Simulation summary

a regular O atom (as a self-trapping site) near the interface of amorphous Al2O3 on amorphous InGa3Zn2O8, 1.9 Å into the amorphous Al2O3 from interface 2, at a site bonded to 2 Al / TASK (remark: one site in one model; shallow levels aren't counted) / q for E<sub>VBM</sub> ≤ E<sub>F</sub> ≤ E<sub>CBM</sub> in a-InGa<sub>3</sub>Zn<sub>2</sub>O<sub>8</sub>: 0.00 e